[TASK on r²SCAN geometries] wurtzite CdS (P63mc) with Al on 6.25% of the Cd sites (1.2×10²¹ cm⁻³), periodic array of neutral dopants, at the undoped r2SCAN+rVV10 lattice, no spin-orbit coupling (remark: the same calculation in HSE06 missed its lab check): optical (conductivity) effective mass of electrons = 0.539 m_e, bare plasma frequency ωp = 1.79 eV
[HSE06] dysprosium oxide in Ia3̄, interstitial cobalt atom (remark: a lower state may be missing; less sure for a partly filled d or f shell; the host's gap may be too narrow; this method missed its lab check): transition level ε(+3/+2) measured from the VBM = 0.55 eV, transition level ε(+3/+2) measured down from the CBM = 4.91 eV, transition level ε(+2/+1) measured from the VBM = 2.67 eV, transition level ε(+2/+1) measured down from the CBM = 2.79 eV, transition level ε(+1/−1) measured from the VBM = 5.05 eV, transition level ε(+1/−1) measured down from the CBM = 0.41 eV